Computed values

Within PET-OMAD-S (machine-learned potential), Ba3V2O8 (space group R-3m) (+0.75% uniaxial strain along [1-100]) is found to have an energy relative to the unstrained structure of 0.190 meV per atom and a σ$_{uniaxial}$ (tensile > 0) of 0.537 GPa. ordered Hf$_{0.75}$Zr$_{0.25}$ (space group Pm-3m, cubic) was studied in HSE, where its volume equals 23.1 Å^3/atom.